Computed values

| compound | space group | case | functional | remark | result |
|---|---|---|---|---|---|
| monoclinic Cu₂HgTiSSe₃ | Cm | strained +1.5% in shear between [001] and [010] | DFT (r2SCAN) | - | total energy per atom referenced to zero strain 0.264 meV/atom; τ 0.252 GPa |
| cubic BeCd₃S₄ | P4̄3m | biaxially strained by +1% in the (001) plane, cell otherwise fixed | MACE-MPA-0+D3(BJ) (machine-learned potential) | - | total energy per atom referenced to zero strain 1.798 meV/atom; mean in-plane normal stress in the tension-positive convention 1.297 GPa |
| tetragonal AlBP₂ | P4̄m2 | -1% isotropic strain within the (001) plane | DFT (r2SCAN) | - | total energy per atom referenced to zero strain 2.286 meV/atom; mean in-plane normal stress in the tension-positive convention -2.291 GPa |
| rhombohedral ScAlPAs | R3m | -1% isotropic strain within the (112̄0) plane | PET-MAD-S 1.6 (machine-learned potential) | - | total energy per atom referenced to zero strain 1.787 meV/atom; mean in-plane normal stress in the tension-positive convention -1.138 GPa |
| tetragonal Cu₂HgSnTe₄ | I4̄2m | +2.25% isotropic strain within the (001) plane | SOGGA | - | total energy per atom referenced to zero strain 4.626 meV/atom; mean in-plane normal stress in the tension-positive convention 1.151 GPa |
| monoclinic LaCuSnS₃ | P2₁/m | +2% isotropic strain within the (001) plane | CHGNet 0.3.0 (machine-learned potential) | - | total energy per atom referenced to zero strain 1.739 meV/atom; mean in-plane normal stress in the tension-positive convention 0.588 GPa |
| luzonite (Cu₃AsS₄) | - | +1% uniaxial deformation along [100] | hybrid DFT (HSE06) | - | total energy per atom referenced to zero strain 0.329 meV/atom; tension-positive uniaxial stress 0.579 GPa |
| tetragonal Rb₂NaInF₆ | I4/m | biaxially strained by +3.6% in the (110) plane, cell otherwise fixed | PET-MAD-S 1.6 (machine-learned potential) | doubtful | total energy per atom referenced to zero strain 12.00 meV/atom; mean in-plane normal stress in the tension-positive convention 2.923 GPa |